DFT results

Within HSE06 ΔSCF on r2SCAN+rVV10 geometries, a Cl atom (bonded to Ta; accepting an H bond from N; one of 5 alike) of intact adsorbed TaCl5 on a-Si₃N₄ with 4.3 NH₂/nm² and 4.3 NH/nm² (adsorption density 0.86 nm⁻²) (remark: not checked against measurements; one small patch, and a learned potential made the glass; the surface is metastable, as it has a lower form; a bond of the surface opens) is found to have a Cl 2p3/2 XPS peak shift on the binding-energy scale (zero at Cl bonded to Ta in gas-phase TaCl₅, with its heavy neighbor 2.32 Å away) of -3.00 eV. A Cl atom (bonded to Si; Cl-Si 2.06 Å; one of 2 alike) of intact adsorbed SiCl4 on amorphous Al2O3 with 7.2 OH per nm² (coverage 0.90 per nm²) was studied in r2SCAN ΔSCF on r2SCAN+rVV10 geometries (remark: not checked against measurements; one small patch, and a learned potential made the glass; the surface is metastable, as it has a lower form; a bond of the surface opens), where its chemical shift ΔEb of the chlorine 2p3/2 binding energy relative to chlorine bonded to silicon in SiCl₄ vapour equals -2.10 eV, its initial-state Cl 2p3/2 chemical shift referenced to Si-bonded Cl in the free SiCl₄ molecule equals -1.22 eV and its final-state relaxation contribution to the Cl 2p3/2 chemical shift from chlorine bonded to silicon in the free SiCl₄ molecule equals -0.88 eV. A Cl atom (bonded to Si; one of 3 alike) of intact adsorbed SiCl4 on Ru(0001), with a quarter layer of O in hcp hollows (2×2) (coverage 0.99 per nm²) was studied in r2SCAN ΔSCF on r2SCAN+rVV10 geometries (remark: not checked against measurements; at best metastable, as a reacted form is lower), where its ΔBE(Cl 2p3/2) vs. Cl bonded to Si in SiCl₄(g) (adsorbate-free surface work function Φ added) equals -1.05 eV, its Cl 2p3/2 BE shift, initial-state part (adsorbate-free surface WF added, reference: Cl bonded to Si in gas-phase SiCl₄) equals 0.69 eV and its final-state component ΔE_final of the Cl 2p3/2 shift from Cl bonded to Si in SiCl₄ gas, after addition of the work function of the surface without adsorbate equals -1.74 eV. A Cl atom (bonded to Al; accepting an H bond from O) of intact adsorbed AlMe2Cl on amorphous SiO₂ with 4.1 OH groups/nm² (adsorption density 0.69 nm⁻²) was studied in r2SCAN ΔSCF on r2SCAN+rVV10 geometries (remark: not checked against measurements; one small patch, and a learned potential made the glass; the surface is metastable, as it has a lower form), where its core-level Cl 2p3/2 binding-energy shift (relative to Cl bonded to Al in gaseous AlMe2Cl) equals -1.06 eV, its initial-state part of the Cl 2p3/2 shift (relative to Cl bonded to Al in gaseous AlMe2Cl) equals -0.26 eV and its final-state (screening) part of the Cl 2p3/2 shift (relative to Cl bonded to Al in gaseous AlMe2Cl) equals -0.80 eV. A Cl atom (bonded to Ta; accepting an H bond from O; one of 3 alike) of intact adsorbed TaCl5 on amorphous HfO₂ with 6.7 OH groups/nm² (adsorption density 0.84 nm⁻²) was studied in PBEsol ΔSCF on r2SCAN+rVV10 geometries (remark: not checked against measurements; one small patch, and a learned potential made the glass; a bond of the surface opens), where its Cl 2p3/2 XPS peak shift on the binding-energy scale (zero at Cl bonded to Ta in gas-phase TaCl₅, with its heavy neighbor 2.32 Å away) equals -2.58 eV. A Cl atom (bonded to Si, and to Ti of the surface; Cl-Si 2.45 Å, Cl-surface Ti 2.42 Å; one of 2 alike) of intact adsorbed Si2Cl6 on clean C54-TiSi₂(001) (adsorption density 0.64 nm⁻²) was studied in r2SCAN ΔSCF on r2SCAN+rVV10 geometries (remark: not checked against measurements; the thin slab distorts; the surface is metastable, as it has a lower form; partly dissociated, with a bond stretched by over 18%; at best metastable, as a reacted form is lower; a bond of the surface opens), where its ΔBE(Cl 2p3/2) vs. Cl bonded to Si in Si₂Cl₆(g) (adsorbate-free surface work function Φ added) equals -3.80 eV, its Cl 2p3/2 BE shift, initial-state part (adsorbate-free surface WF added, reference: Cl bonded to Si in gas-phase Si₂Cl₆) equals -1.07 eV and its final-state component ΔE_final of the Cl 2p3/2 shift from Cl bonded to Si in Si₂Cl₆ gas, after addition of the work function of the surface without adsorbate equals -2.73 eV. A Cl atom (in Cl4Si2; bonded to Si, and to Zr of the surface) of reacted Si2Cl6 (split into Cl4Si2 (on O and Zr) and 2 × Cl (on Zr)) on bare monoclinic-phase ZrO₂ (1̄11) substrate (adsorption density 0.75 nm⁻²) was studied in PBEsol ΔSCF on r2SCAN+rVV10 geometries (remark: not checked against measurements; other products may be lower), where its chemical shift ΔEb of the chlorine 2p3/2 binding energy relative to chlorine bonded to silicon in Si₂Cl₆ vapour equals -0.89 eV. A Cl atom (bonded to Mo, and to Si of the surface; one of 2 alike) of intact adsorbed MoCl5 on bare (010) surface of NiSi (space group Pnma, b < a and b < c) (adsorption density 0.89 nm⁻²) was studied in r2SCAN ΔSCF on r2SCAN+rVV10 geometries (remark: not checked against measurements; the thin slab distorts; the surface is metastable, as it has a lower form; partly dissociated, with a bond stretched by over 18%; at best metastable, as a reacted form is lower), where its ΔBE(Cl 2p3/2) vs. Cl bonded to H in HCl(g) (adsorbate-free surface work function Φ added) equals -3.63 eV, its Cl 2p3/2 BE shift, initial-state part (adsorbate-free surface WF added, reference: Cl bonded to H in gas-phase HCl) equals 0.45 eV and its final-state component ΔE_final of the Cl 2p3/2 shift from Cl bonded to H in HCl gas, after addition of the work function of the surface without adsorbate equals -4.08 eV. Within r2SCAN ΔSCF on r2SCAN+rVV10 geometries, a Cl atom (in Cl3Hf; bonded to Hf, and to Ti of the surface; one of 3 alike) of the adsorbed product of the step HfCl4 → HfCl3* + Cl* on clean TiN(100) (adsorption density 0.86 nm⁻²) (remark: not checked against measurements; the program warned about the relaxation's electronic state; the product may have lower forms) is found to have a ΔBE(Cl 2p3/2) vs. Cl bonded to Hf in HfCl₄(g) (adsorbate-free surface work function Φ added) of -3.54 eV, a Cl 2p3/2 BE shift, initial-state part (adsorbate-free surface WF added, reference: Cl bonded to Hf in gas-phase HfCl₄) of -1.06 eV and a final-state component ΔE_final of the Cl 2p3/2 shift from Cl bonded to Hf in HfCl₄ gas, after addition of the work function of the surface without adsorbate of -2.48 eV. Within PBEsol ΔSCF on r2SCAN+rVV10 geometries, a Cl atom (bonded to 3 Mo of the surface; one of 3 alike) of reacted PCl3 (split into P (on Mo) and 3 × Cl (on Mo)) on clean Mo(110) surface (adsorption density 0.89 nm⁻²) (remark: not checked against measurements; other products may be lower) is found to have a ΔBE(Cl 2p3/2) vs. Cl bonded to P in PCl₃(g) (adsorbate-free surface work function Φ added) of -2.24 eV. Within r2SCAN ΔSCF on r2SCAN+rVV10 geometries, a Cl atom (bonded to Si and Co of the surface) of reacted SiHCl3 (split into Cl2Si (on Co and Si), H (on Si) and Cl (on Co and Si)) on adsorbate-free (111) surface of CoSi₂ with Si/Co/Si as its top three atomic layers (adsorption density 0.91 nm⁻²) (remark: not checked against measurements; other products may be lower) is found to have a ΔBE(Cl 2p3/2) vs. Cl bonded to Si in SiHCl₃(g) (adsorbate-free surface work function Φ added) of -2.52 eV, a Cl 2p3/2 BE shift, initial-state part (adsorbate-free surface WF added, reference: Cl bonded to Si in gas-phase SiHCl₃) of 0.68 eV and a final-state component ΔE_final of the Cl 2p3/2 shift from Cl bonded to Si in SiHCl₃ gas, after addition of the work function of the surface without adsorbate of -3.20 eV. A Cl atom (bonded to Si, and to Zn of the surface) of intact adsorbed SiMe3Cl on bare amorphous InGaZnO₄ substrate (adsorption density 0.86 nm⁻²) was studied in HSE06 ΔSCF on r2SCAN+rVV10 geometries (remark: not checked against measurements; one small patch, and a learned potential made the glass; at best metastable, as a reacted form is lower), where its Cl 2p3/2 core-electron binding energy (CEBE) shift referenced to Cl attached to Si in an isolated Si(CH3)3Cl molecule equals 0.94 eV.